LAK on r2SCAN geometries gives an O atom (bonded to 1 In, 1 Ga and 1 Zn; 2.83 Å from the defect) at interstitial H (charge -1; as H on metal; nearest metals Ga at 1.6 Å, Ga at 2.1 Å, Zn at 3.3 Å, In at 3.3 Å and Ga at 3.3 Å) in a-InGaZnO4 (remark: such values missed their lab check; a learned potential made the glass; usually not the lowest form at this charge) a quadrupole coupling C_Q of ¹⁷O of 3.24 MHz.